First-principles data

- Rh$_4$SiP (R$\bar{3}$m, #166), substitutional S on the P site, 1 of 4 replaced: HSE06 density of states within about 0.4 eV of the Fermi level 0.335 states/eV per atom
- Ti$_3$AuH$_3$ (Pm$\bar{3}$n, #223), neutral Ti-on-Au antisite defect, supercell of 28 atoms: PBEsol density of states within about 0.4 eV of the Fermi level 0.537 states/eV per atom
- Pd3Cu3Sn2 (Pmm2): r2SCAN density of states within about 0.4 eV of the Fermi level 0.344 states/eV per atom
- W2TiMoS8 (Pmm2): LDA density of states within about 0.4 eV of the Fermi level 0.294 states/eV per atom
- Ti$_4$CSb$_2$P (P$\bar{3}$m1, #164): MGGAC density of states within about 0.4 eV of the Fermi level 0.590 states/eV per atom
- FePt$_4$Ni$_3$ (I4/mmm, #139), neutral vacant Fe site, supercell of 32 atoms: PBEsol density of states within about 0.4 eV of the Fermi level 1.250 states/eV per atom, spin polarisation near the Fermi level -25.37 %, net spin moment of the cell 22.94 μB, largest spin moment on one atom 3.106 μB
- In$_2$GaTe$_2$Se (I4mm, #107), neutral vacant Te site (next to 1 Ga and 5 In), supercell of 30 atoms: LDA density of states within about 0.4 eV of the Fermi level 0.366 states/eV per atom
- Zr$_2$V$_3$Pt (P6$_3$/mmc, #194): BEEF-vdW density of states within about 0.4 eV of the Fermi level 1.075 states/eV per atom
- TiCoNiZn (F$\bar{4}$3m, #216): WC density of states within about 0.4 eV of the Fermi level 0.759 states/eV per atom
- InGa$_2$N$_2$As (Imm2, #44), neutral vacant Ga site (next to 2 N), supercell of 30 atoms: r2SCAN+SOC density of states within about 0.4 eV of the Fermi level 0.092 states/eV per atom
- cubic perovskite BaFeO$_3$: r2SCAN density of states within about 0.4 eV of the Fermi level 0.169 states/eV per atom, largest spin moment on one atom 3.404 μB
- W3CrCN3 (P3m1): vdW-DF3-opt1 density of states within about 0.4 eV of the Fermi level 0.524 states/eV per atom
- Y6Ga6Se2S (C2/m): LDA density of states within about 0.4 eV of the Fermi level 0.245 states/eV per atom
- quadruple perovskite CeMn4Cu3O12, point defect Li(Cu), site fraction 1/6: PBEsol density of states within about 0.4 eV of the Fermi level 0.557 states/eV per atom, spin polarisation near the Fermi level -3.02 %, net spin moment of the cell 18.8 μB, largest spin moment on one atom 2.175 μB
- Pd8Zn2As (Immm): r2SCAN+SOC density of states within about 0.4 eV of the Fermi level 0.420 states/eV per atom
- CaCuO$_2$ (P4/mmm, #123), substitutional Ga on the Cu site, 1 of 8 replaced: LDA density of states within about 0.4 eV of the Fermi level 0.153 states/eV per atom
- Ti$_7$VSi$_8$ (Pmmm, #47), substitutional Mn on the Ti site (site 5 of 5), 1 of 14 replaced: PBEsol density of states within about 0.4 eV of the Fermi level 0.658 states/eV per atom, spin polarisation near the Fermi level 0.67 %, net spin moment of the cell 2.649 μB, largest spin moment on one atom 2.328 μB
- Sn$_2$Ge$_5$ (P$\bar{1}$, #2): HSE06 density of states within about 0.4 eV of the Fermi level 0.032 states/eV per atom
- La$_2$ZrScBiSb (Imm2, #44): r2SCAN+D3(BJ) density of states within about 0.4 eV of the Fermi level 1.262 states/eV per atom
- Ni$_3$B (I$\bar{4}$, #82): r2SCAN+rVV10 density of states within about 0.4 eV of the Fermi level 0.824 states/eV per atom
- NbWS$_4$ (P1, #1), neutral W-on-Nb antisite defect, supercell of 36 atoms: SG4 density of states within about 0.4 eV of the Fermi level 0.387 states/eV per atom
- Ca$_2$IrCuN (P4/mmm, #123), neutral vacant Ir site, supercell of 30 atoms: HSE06 density of states within about 0.4 eV of the Fermi level 0.282 states/eV per atom
- PdPtNi2Ge2 (P4mm): optB88-vdW density of states within about 0.4 eV of the Fermi level 0.249 states/eV per atom
- LaCoC (P4$_2$/mmc, #131), substitutional Sr on the La site, 1 of 8 replaced: HSE06 (remark: doubtful: the k-mesh, or the interpolation on it, may be too coarse) density of states within about 0.4 eV of the Fermi level 0.403 states/eV per atom